First-principles data

At the r2SCAN meta-GGA level, La$_{2}$Ni$_{3}$PdSi$_{4}$ in P-4m2, no. 115 shows a plasma frequency of 4.28 eV, a rms Fermi velocity of 4.42 ×10⁵ m/s, a resistivity times mean free path of 12.4 ×10⁻¹⁶ Ω m², a lowest plasma frequency of 2.91 eV, a highest plasma frequency of 4.82 eV and a resistivity times mean free path along best axis of 9.93 ×10⁻¹⁶ Ω m².
At the r2SCAN meta-GGA level, ScRhZn$_{2}$ in I4/mmm, no. 139 shows a plasma frequency of 5.41 eV, a rms Fermi velocity of 7.54 ×10⁵ m/s, a resistivity times mean free path of 12.9 ×10⁻¹⁶ Ω m², a lowest plasma frequency of 4.45 eV, a highest plasma frequency of 5.83 eV and a resistivity times mean free path along best axis of 11.3 ×10⁻¹⁶ Ω m².
According to r2SCAN meta-GGA, Ag2Ir3O8 in C2/m has a plasma frequency of 1.02 eV, a rms Fermi velocity of 1.16 ×10⁵ m/s, a resistivity times mean free path of 59.4 ×10⁻¹⁶ Ω m², a lowest plasma frequency of 0.59 eV, a highest plasma frequency of 1.21 eV and a resistivity times mean free path along best axis of 44.5 ×10⁻¹⁶ Ω m².
According to r2SCAN meta-GGA, CaPd$_{5}$Ge$_{2}$ in Immm, no. 71 has a plasma frequency of 4.27 eV, a rms Fermi velocity of 5.57 ×10⁵ m/s, a resistivity times mean free path of 16.1 ×10⁻¹⁶ Ω m², a lowest plasma frequency of 3.09 eV, a highest plasma frequency of 5.75 eV and a resistivity times mean free path along best axis of 9.20 ×10⁻¹⁶ Ω m².